SnIn2Te (110) surface (I-42d, no. 122) / the study of adsorption in HSE06 (starting from r2SCAN+rVV10's structures) / E_ad of O using HSE06 0.68 eV / E_ad of S using HSE06 -0.17 eV / HSE06 adsorption energy of O relative to that of S 0.85 eV
In5Co2Hf4 (10-1) surface (P2/m, no. 10) / the study of adsorption in HSE06 (starting from r2SCAN's structures) / E_ad of O using HSE06 -1.715 eV
In2BaTe2S2 (011) surface (Cccm, no. 66) / the study of adsorption in HSE06 (starting from r2SCAN+rVV10's structures) / E_ad of O using HSE06 1.57 eV / E_ad of S using HSE06 0.11 eV / HSE06 adsorption energy of O relative to that of S 1.46 eV
chalcopyrite GaCuTe2 (110) surface / the study of adsorption in HSE06 (starting from r2SCAN+rVV10's structures) / E_ad of O using HSE06 1.68 eV / E_ad of S using HSE06 0.40 eV / HSE06 adsorption energy of O relative to that of S 1.29 eV
Heusler GaZrNi2 (110) surface / the study of adsorption in HSE06 (starting from r2SCAN's structures) / E_ad of O using HSE06 -2.02 eV / E_ad of N using HSE06 -1.92 eV / HSE06 adsorption energy of N relative to that of O 0.102 eV
Ta5HfC6 (10-1) surface (C2/m, no. 12) / the study of adsorption in HSE06 (starting from r2SCAN's structures) / E_ad of O using HSE06 0.026 eV
Ru4TaSc3 (100) surface (I4/mmm, no. 139) / the study of adsorption in HSE06 (starting from r2SCAN's structures) / E_ad of O using HSE06 -2.137 eV
GaTa2C MAX phase (10-10) surface / the study of adsorption in HSE06 (starting from r2SCAN's structures) / E_ad of O using HSE06 -1.298 eV
AgHgSe (C2/m), (201) surface / the study of adsorption in HSE06 (starting from r2SCAN's structures) / E_ad of O using HSE06 2.36 eV / E_ad of S using HSE06 0.19 eV / HSE06 adsorption energy of O relative to that of S 2.17 eV
ScTi9N9 (P-1), (-121) surface / the study of adsorption in HSE06 (starting from r2SCAN's structures) / E_ad of O using HSE06 -2.428 eV
WTa (010) surface (Cmmm, no. 65) / the study of adsorption in HSE06 (starting from r2SCAN's structures) / E_ad of O using HSE06 -2.249 eV
SnBa2Te3 (20-1) surface (C2/c, no. 15) / the study of adsorption in HSE06 (starting from r2SCAN+rVV10's structures) / E_ad of O using HSE06 1.34 eV / E_ad of S using HSE06 0.14 eV / HSE06 adsorption energy of O relative to that of S 1.20 eV
Zn3BeTe4 (P-43m), (100) surface / the study of adsorption in HSE06 (starting from r2SCAN's structures) / E_ad of O using HSE06 0.87 eV / E_ad of S using HSE06 0.56 eV / HSE06 adsorption energy of O relative to that of S 0.32 eV
ZrY3N4 (100) surface (Pm-3m, no. 221) / the study of adsorption in HSE06 (starting from r2SCAN's structures) / E_ad of O using HSE06 -0.731 eV
HfScSi2 (001) surface (Amm2, no. 38) / the study of adsorption in HSE06 (starting from r2SCAN's structures) / E_ad of O using HSE06 -1.56 eV
ordered PbSe0.5S0.5 (10-14) surface (R-3m, no. 166) / the study of adsorption in HSE06 (starting from r2SCAN+rVV10's structures) / E_ad of O using HSE06 2.25 eV / E_ad of S using HSE06 0.72 eV / HSE06 adsorption energy of O relative to that of S 1.53 eV
ZrAsSe (Immm), (011) surface / the study of adsorption in HSE06 (starting from r2SCAN+rVV10's structures) / E_ad of O using HSE06 0.44 eV / E_ad of S using HSE06 0.20 eV / HSE06 adsorption energy of O relative to that of S 0.24 eV
Hg3CdTe4 (P-43m), (100) surface / the study of adsorption in HSE06 (starting from r2SCAN+rVV10's structures) / E_ad of O using HSE06 2.29 eV / E_ad of S using HSE06 0.80 eV / HSE06 adsorption energy of O relative to that of S 1.48 eV
cubic GaP (110) surface / the study of adsorption in HSE06 (starting from r2SCAN's structures) / E_ad of O using HSE06 1.01 eV / E_ad of S using HSE06 0.07 eV / HSE06 adsorption energy of O relative to that of S 0.94 eV
TcNb3 (110) surface (P4/mmm, no. 123) / the study of adsorption in HSE06 (starting from r2SCAN's structures) / E_ad of O using HSE06 -2.563 eV